Computed values

Formula & Symmetry & Case & Method & Remark & Result \\
\hline
CrPd5Te & P4/mmm, no. 123 & S_Te, 1 out of 4 & DFT (r2SCAN) & not the ground state & density of states within about 0.4 eV of the Fermi level 0.780 states/eV per atom; spin polarisation near the Fermi level 61.10 %; net spin moment of the cell 15.66 μB; largest spin moment on one atom 3.668 μB \\
AuAg2 & I4/mmm, no. 139 & Ag_Au^0, 27-atom simulation cell & mBEEF & - & density of states within about 0.4 eV of the Fermi level 0.269 states/eV per atom \\
ScTi7Mo2Al6 & C2, no. 5 & - & hybrid DFT (HSE06) & doubtful: the average over energy may be far from the value at the Fermi level itself, and can even change the other way & density of states within about 0.4 eV of the Fermi level 0.468 states/eV per atom \\
Ni3Sn-type Ti3In & - & Al_Ti, 1 out of 18 & DFT (PBEsol) & - & density of states within about 0.4 eV of the Fermi level 1.215 states/eV per atom \\
TaMo7N8 & Cm & neutral Mo vacancy (site 3 of 5), 32-atom cell & HISS & - & density of states within about 0.4 eV of the Fermi level 0.294 states/eV per atom \\
NbCo2Cu & Fm-3m, no. 225 & Ni_Cu, 1 out of 8 & DFT (PBEsol) & - & density of states within about 0.4 eV of the Fermi level 0.719 states/eV per atom \\
CaRh2O6 & P-31m & neutral Rh vacancy, 27-atom cell & OFR2 & - & density of states within about 0.4 eV of the Fermi level 0.674 states/eV per atom; spin polarisation near the Fermi level 7.47 %; net spin moment of the cell 7.74 μB; largest spin moment on one atom 0.919 μB \\
Ag2ZnF5 & Cc, no. 9 & Cd_Zn, 1 out of 4 & DFT (PBEsol) & doubtful: the average over energy may be far from the value at the Fermi level itself, and can even change the other way & density of states within about 0.4 eV of the Fermi level 0.444 states/eV per atom \\
La6InGe2 & P-62m & - & vdW-DF-C09 & - & density of states within about 0.4 eV of the Fermi level 1.145 states/eV per atom \\
Ta2NbMoCo2 & Fmm2, no. 42 & - & DFT (PBEsol) & - & density of states within about 0.4 eV of the Fermi level 0.949 states/eV per atom \\
Ti4MoC5 & R-3m, no. 166 & Si_C (site 1 of 3), 1 out of 20 & hybrid DFT (HSE06) & - & density of states within about 0.4 eV of the Fermi level 0.190 states/eV per atom \\
Pt2Cu & P-1, no. 2 & - & DFT (PBEsol) & - & density of states within about 0.4 eV of the Fermi level 0.876 states/eV per atom \\